GGA-PBEsol predicts that ordered Hf0.5Ti0.5O2 (I4_1md) has a lowest optical phonon at the zone centre (negative if imaginary) of 63.89 cm⁻¹.
r2SCAN+D3(BJ) gives ordered CuBS0.5Se1.5 (C2) a mean electron effective mass of 0.43 m_e.
PET-MAD-S 1.6 (machine-learned potential) gives Na2LiRhH6 (P-3m1) (remark: without LO-TO splitting) a highest zone-center phonon frequency of 1890 cm-1.
HSE06 hybrid DFT gives HfNb2O4 (I4_1/amd) (remark: doubtful: this method may have relaxed the cell to another structure than the given one) a density of states within about 0.4 eV of the Fermi level of 0.242 states/eV per atom.
HISS predicts that ordered Sn0.25Ge0.375Si0.375 (Amm2) has a theoretical band gap of 0.70 eV.
HSE12 predicts that PdPtTe2 (C2/m) has a density of states within about 0.4 eV of the Fermi level of 0.365 states/eV per atom, a highest zone-centre vibration of the computed cell of 164.8 cm⁻¹ and an energy of mixing from PdTe and PtTe in the P63/mmc structure of -35.91 meV/atom.
MS2 predicts that ordered W0.25Mo0.75Se2 (P-6m2) (remark: doubtful: it includes the strain energy of another functional's geometry) has a formation energy of -0.66 eV/atom.
GGA-PBEsol predicts that BaHOBr (P3m1) has a mean electronic relative permittivity of 3.385, a long-wavelength refractive index (mean over directions) of 1.840 and a birefringence (extraordinary less ordinary index) of -0.068.